formula, space group, functional, remark, excess enthalpy over a mechanical mixture of P2/m PbSnSeTe and P2/m PbZnSeTe [meV/atom]
Pb4ZnSn3Se4Te4, C2/m, PBEsol, doubtful: the cell and its end members may not have kept one structure, 23.38
Pb₄Zn₃SnSe₄Te₄, "C2/m, no. 12", PBEsol, doubtful: the cell and its end members may not have kept one structure, 22.78